Computed values

According to r2SCAN+rVV10, the (20-1) KTlMoO4 surface in C2/m has a specific surface energy of 0.21 J/m^2. At the DFT (r2SCAN) level, the (211) sillenite Bi12AlO20 surface shows a specific surface energy of 0.46 J/m^2. According to DFT (r2SCAN), the (11-20) surface of Co3RhSn3Ge3Te6 in R3 (no spin) (remark: may be polar) has a specific surface energy of 0.88 J/m^2. According to DFT (r2SCAN), the (100) PrIr2Si2 surface in P4/nmm has a specific surface energy of 1.71 J/m^2. At the DFT (r2SCAN) level, the (111) Fe3Rh surface in Fm-3m shows a specific surface energy of 2.56 J/m^2. At the r2SCAN+rVV10 level, the (001) Mo4S7 surface in Pm shows a specific surface energy of 0.17 J/m^2. According to DFT (r2SCAN), the (100) Li2Pd2H3 surface in Cmmm has a specific surface energy of 0.88 J/m^2. According to DFT (r2SCAN), the (001) surface of LiMg5Sn5VN12 in Pc has a specific surface energy of 1.75 J/m^2. At the DFT (r2SCAN) level, the (010) CsTlZrTe2Se surface in P21/c shows a specific surface energy of 0.13 J/m^2. According to DFT (r2SCAN), the (010) face of Cs6Al4O8(O2) in Imm2 has a specific surface energy of 0.88 J/m^2. According to r2SCAN+rVV10, the (131) Sr2PtAs2 surface in Cmc21 has a specific surface energy of 0.97 J/m^2. At the DFT (PBEsol) level, the (10-12) YBeSi surface in P63/mmc shows a specific surface energy of 1.87 J/m^2. At the r2SCAN+rVV10 level, the (100) MgCd3Se4 surface in P-43m shows a specific surface energy of 0.60 J/m^2. At the r2SCAN+U level, the (100) surface of Nb3V3O8 in P2/m shows a specific surface energy of 1.66 J/m^2. According to DFT (r2SCAN), the (10-11) Na3BaCa3 surface in P-6m2 has a specific surface energy of 0.38 J/m^2. According to DFT (r2SCAN), the (001) surface of Zn2TeS in I-42d has a specific surface energy of 0.53 J/m^2. According to DFT (r2SCAN), the (010) NiPtO3 surface in P21/c has a specific surface energy of 1.67 J/m^2. At the DFT (PBEsol) level, the (0001) La2AlI3 surface in P-3m1 shows a specific surface energy of 0.02 J/m^2. According to DFT (r2SCAN), the (0001) CsAuZn surface in R-3m has a specific surface energy of 0.22 J/m^2. According to DFT (r2SCAN), the (10-1) Na4ZnO3 surface in Cc has a specific surface energy of 0.58 J/m^2. According to r2SCAN+rVV10, the (101) Cd3Zn5Br16 surface in C2 (remark: perhaps lowered by a distortion) has a specific surface energy of 0.30 J/m^2. At the DFT (r2SCAN) level, the (10-10) Nb3C2N surface in P63/mmc shows a specific surface energy of 1.90 J/m^2. According to DFT (r2SCAN), the (10-13) surface of Pt2B in P63/mmc has a specific surface energy of 1.28 J/m^2. At the DFT (PBEsol) level, the (111) ScNiC2 surface in Amm2 (non-spin-polarized) shows a specific surface energy of 1.70 J/m^2.